With PBEsol on rescaled r2SCAN geometries, we obtain for interstitial N paired with Cu substituting for Mo in molybdenum (Im3̄m) (supercell with 108 lattice sites) (remark: not checked against measurements; the interaction reaches far, so further shells and periodic images may matter) an Eb of the most stable configuration found (Eb > 0 for attraction) of 0.786 eV.